Computed values

Calculations on Al(Me-amd)I2 adsorbed on Al/Cu-terminated θ-CuAl2(101) (Me-amd: N,N'-dimethylacetamidinate) with rev-vdW-DF2 yield an adsorbate C–C bond length of 1.50 Å and a length of the longest Al-I bond within the adsorbed species of 2.69 Å.